We ran DFT (r2SCAN) on BiCuCa [P6₃mc] and found that its net magnetic moment μ is 0.00 Bohr magnetons per atom.
We ran r2SCAN+rVV10 on Nb₂CCl₂ [R3̄m] and found that its net magnetic moment μ is 0.00 Bohr magnetons per atom.
We ran DFT (PBE) on Ti5Hg3Ga [P63/mcm] and found that its net magnetic moment μ is 0.12 Bohr magnetons per atom.
We ran HSEsol on BeNa₂As₂ [P4̄2₁m] and found that its net magnetic moment μ is 0.00 Bohr magnetons per atom.
When NbScRa₂O₆ [I4/mmm] is calculated with DFT (r2SCAN), the net magnetic moment μ is 0.00 Bohr magnetons per atom.
When ZnCa₂Ge [Pmn2₁] is calculated with DFT (r2SCAN), the net magnetic moment μ is 0.00 Bohr magnetons per atom.
We ran DFT (r2SCAN) on PtRbCs [F4̄3m] and found that its net magnetic moment μ is 0.00 Bohr magnetons per atom.
We ran DFT (r2SCAN) on MgCoSi [Imma] and found that its net magnetic moment μ is 0.28 Bohr magnetons per atom.
We ran DFT (r2SCAN) on ThY₂BaO₆ [P3̄m1] and found that its net magnetic moment μ is 0.00 Bohr magnetons per atom.
We ran DFT (r2SCAN) on Fe₃Cu₃O₈ [R3̄m] and found that its net magnetic moment μ is 0.07 Bohr magnetons per atom.
When Rb3Lu2CrO6 [C2/m] is calculated with DFT (r2SCAN) (remark: the magnetic order is undecided), the net magnetic moment μ is 0.25 Bohr magnetons per atom.
We ran r2SCAN+U on Al3V5O12 [P1] and found that its net magnetic moment μ is 0.00 Bohr magnetons per atom.
We ran r2SCAN+rVV10 on MnK₂I₄ [P2₁/m] and found that its net magnetic moment μ is 0.00 Bohr magnetons per atom.
We ran r2SCAN+U on Fe₅NaO₈ [R3̄m] and found that its net magnetic moment μ is 0.36 Bohr magnetons per atom.
When PtYSi₂ [Immm] is calculated with DFT (r2SCAN), the net magnetic moment μ is 0.00 Bohr magnetons per atom.
When ScFeBr [P4/nmm] is calculated with r2SCAN+rVV10 (remark: the magnetic order is undecided), the net magnetic moment μ is 0.00 Bohr magnetons per atom.